First-principles data

At the r²SCAN level, orthorhombic Nb12CuAl3 in No. 47 shows a Nb 4d projected DOS at the Fermi level (states/eV per Nb atom) of 1.31, a Cu 3d projected DOS at the Fermi level (states/eV per Cu atom) of 0.29 and an Al 3p projected DOS at the Fermi level (states/eV per Al atom) of 0.34.
According to r²SCAN, Pt5TlSi in P4/mmm has a Pt 5d projected DOS at the Fermi level (states/eV per Pt atom) of 0.44, a Tl 6s projected DOS at the Fermi level (states/eV per Tl atom) of 0.15, a Tl 6p projected DOS at the Fermi level (states/eV per Tl atom) of 0.12 and a Si 3p projected DOS at the Fermi level (states/eV per Si atom) of 0.25.
At the r²SCAN level, hexagonal Co6ZnAs4 in No. 187 shows a Co 3d projected DOS at the Fermi level (states/eV per Co atom) of 0.58, a Zn 3d projected DOS at the Fermi level (states/eV per Zn atom) of 0.008, an As 4s projected DOS at the Fermi level (states/eV per As atom) of 0.026 and an As 4p projected DOS at the Fermi level (states/eV per As atom) of 0.18.
At the r²SCAN level, tetragonal Pd9Au2Zn in No. 123 shows a Pd 4d projected DOS at the Fermi level (states/eV per Pd atom) of 1.26, an Au 5d projected DOS at the Fermi level (states/eV per Au atom) of 0.18 and a Zn 3d projected DOS at the Fermi level (states/eV per Zn atom) of 0.010.
At the r²SCAN level, tetragonal TiNi6Ga in No. 123 shows a Ti 3d projected DOS at the Fermi level (states/eV per Ti atom) of 0.18, a Ni 3d projected DOS at the Fermi level (states/eV per Ni atom) of 0.69, a Ga 4s projected DOS at the Fermi level (states/eV per Ga atom) of 0.021 and a Ga 4p projected DOS at the Fermi level (states/eV per Ga atom) of 0.11.
According to r²SCAN, tetragonal LaPtGaAl2 in No. 107 has a La 5d projected DOS at the Fermi level (states/eV per La atom) of 0.84, a La 4f projected DOS at the Fermi level (states/eV per La atom) of 0.096, a Pt 5d projected DOS at the Fermi level (states/eV per Pt atom) of 0.21, a Ga 4s projected DOS at the Fermi level (states/eV per Ga atom) of 0.025, a Ga 4p projected DOS at the Fermi level (states/eV per Ga atom) of 0.25 and an Al 3p projected DOS at the Fermi level (states/eV per Al atom) of 0.38.
According to r²SCAN+rVV10, monoclinic La4As2PSe in No. 10 has a La 5d projected DOS at the Fermi level (states/eV per La atom) of 0.38, a La 4f projected DOS at the Fermi level (states/eV per La atom) of 0.055, an As 4s projected DOS at the Fermi level (states/eV per As atom) of 0.001, an As 4p projected DOS at the Fermi level (states/eV per As atom) of 0.063, a P 3p projected DOS at the Fermi level (states/eV per P atom) of 0.064 and a Se 4p projected DOS at the Fermi level (states/eV per Se atom) of 0.039.
At the r²SCAN level, SrNiPdSb2 in P4/nmm shows a Sr 4d projected DOS at the Fermi level (states/eV per Sr atom) of 0.39, a Ni 3d projected DOS at the Fermi level (states/eV per Ni atom) of 0.82, a Pd 4d projected DOS at the Fermi level (states/eV per Pd atom) of 0.22, a Sb 5s projected DOS at the Fermi level (states/eV per Sb atom) of 0.051 and a Sb 5p projected DOS at the Fermi level (states/eV per Sb atom) of 0.44.
According to r²SCAN, orthorhombic Sc3Sn7 in No. 65 has a Sc 3d projected DOS at the Fermi level (states/eV per Sc atom) of 0.51, a Sn 5s projected DOS at the Fermi level (states/eV per Sn atom) of 0.054 and a Sn 5p projected DOS at the Fermi level (states/eV per Sn atom) of 0.21.
At the r²SCAN level, rhombohedral Sc4Cu3Ga in No. 166 shows a Sc 3d projected DOS at the Fermi level (states/eV per Sc atom) of 0.86, a Cu 3d projected DOS at the Fermi level (states/eV per Cu atom) of 0.13, a Ga 4s projected DOS at the Fermi level (states/eV per Ga atom) of 0.017 and a Ga 4p projected DOS at the Fermi level (states/eV per Ga atom) of 0.41.
At the r²SCAN level, cubic MgPdCu4 in No. 216 shows a Pd 4d projected DOS at the Fermi level (states/eV per Pd atom) of 0.23 and a Cu 3d projected DOS at the Fermi level (states/eV per Cu atom) of 0.12.
At the r²SCAN level, Ca3Rh8In in R3m shows a Ca 3d projected DOS at the Fermi level (states/eV per Ca atom) of 0.11, a Rh 4d projected DOS at the Fermi level (states/eV per Rh atom) of 1.20, an In 5s projected DOS at the Fermi level (states/eV per In atom) of 0.074 and an In 5p projected DOS at the Fermi level (states/eV per In atom) of 0.077.
According to r²SCAN, hexagonal AcRh3Sn2 in No. 191 has an Ac 6d projected DOS at the Fermi level (states/eV per Ac atom) of 0.42, an Ac 5f projected DOS at the Fermi level (states/eV per Ac atom) of 0.042, a Rh 4d projected DOS at the Fermi level (states/eV per Rh atom) of 0.25, a Sn 5s projected DOS at the Fermi level (states/eV per Sn atom) of 0.042 and a Sn 5p projected DOS at the Fermi level (states/eV per Sn atom) of 0.26.
According to r²SCAN, tetragonal HfTiFe2 in No. 123 has a Hf 5d projected DOS at the Fermi level (states/eV per Hf atom) of 0.13, a Ti 3d projected DOS at the Fermi level (states/eV per Ti atom) of 0.15 and a Fe 3d projected DOS at the Fermi level (states/eV per Fe atom) of 0.14.
According to r²SCAN, monoclinic FeCo4Ni8 in No. 12 has a Fe 3d projected DOS at the Fermi level (states/eV per Fe atom) of 0.34, a Co 3d projected DOS at the Fermi level (states/eV per Co atom) of 0.94 and a Ni 3d projected DOS at the Fermi level (states/eV per Ni atom) of 0.68.
According to r²SCAN, tetragonal FeRuP in No. 129 has a Fe 3d projected DOS at the Fermi level (states/eV per Fe atom) of 0.39, a Ru 4d projected DOS at the Fermi level (states/eV per Ru atom) of 0.37 and a P 3p projected DOS at the Fermi level (states/eV per P atom) of 0.078.
At the r²SCAN level, cubic La7Al in No. 225 shows a La 5d projected DOS at the Fermi level (states/eV per La atom) of 0.90, a La 4f projected DOS at the Fermi level (states/eV per La atom) of 0.12 and an Al 3p projected DOS at the Fermi level (states/eV per Al atom) of 0.73.
At the r²SCAN level, tetragonal Sc2Mg2Cu2AuZn in No. 115 shows a Sc 3d projected DOS at the Fermi level (states/eV per Sc atom) of 1.20, a Cu 3d projected DOS at the Fermi level (states/eV per Cu atom) of 0.11, an Au 5d projected DOS at the Fermi level (states/eV per Au atom) of 0.077 and a Zn 3d projected DOS at the Fermi level (states/eV per Zn atom) of 0.012.
According to r²SCAN, ScAu2Sn in Cmcm has a Sc 3d projected DOS at the Fermi level (states/eV per Sc atom) of 0.44, an Au 5d projected DOS at the Fermi level (states/eV per Au atom) of 0.043, a Sn 5s projected DOS at the Fermi level (states/eV per Sn atom) of 0.038 and a Sn 5p projected DOS at the Fermi level (states/eV per Sn atom) of 0.29.
According to r²SCAN, orthorhombic SrLa2Ag2 in No. 63 has a Sr 4d projected DOS at the Fermi level (states/eV per Sr atom) of 0.69, a La 5d projected DOS at the Fermi level (states/eV per La atom) of 1.35, a La 4f projected DOS at the Fermi level (states/eV per La atom) of 0.13 and an Ag 4d projected DOS at the Fermi level (states/eV per Ag atom) of 0.068.
At the r²SCAN+rVV10 level, monoclinic Rb3Pb2NpTe6 in No. 12 shows a Pb 6s projected DOS at the Fermi level (states/eV per Pb atom) of 0.28, a Pb 6p projected DOS at the Fermi level (states/eV per Pb atom) of 0.023, a Np 6d projected DOS at the Fermi level (states/eV per Np atom) of 0.11, a Np 5f projected DOS at the Fermi level (states/eV per Np atom) of 0.45, a Te 5s projected DOS at the Fermi level (states/eV per Te atom) of 0.001 and a Te 5p projected DOS at the Fermi level (states/eV per Te atom) of 0.59.
At the r²SCAN+rVV10 level, orthorhombic LaGeBi in No. 63 shows a La 5d projected DOS at the Fermi level (states/eV per La atom) of 0.31, a La 4f projected DOS at the Fermi level (states/eV per La atom) of 0.069, a Ge 4s projected DOS at the Fermi level (states/eV per Ge atom) of 0.009, a Ge 4p projected DOS at the Fermi level (states/eV per Ge atom) of 0.17, a Bi 6s projected DOS at the Fermi level (states/eV per Bi atom) of 0.029 and a Bi 6p projected DOS at the Fermi level (states/eV per Bi atom) of 0.24.
According to r²SCAN+rVV10, orthorhombic La2Te5 in No. 63 has a La 5d projected DOS at the Fermi level (states/eV per La atom) of 0.038, a La 4f projected DOS at the Fermi level (states/eV per La atom) of 0.029, a Te 5s projected DOS at the Fermi level (states/eV per Te atom) of 0.012 and a Te 5p projected DOS at the Fermi level (states/eV per Te atom) of 0.20.
According to r²SCAN, ZrIr in Cmcm has a Zr 4d projected DOS at the Fermi level (states/eV per Zr atom) of 0.26 and an Ir 5d projected DOS at the Fermi level (states/eV per Ir atom) of 0.20.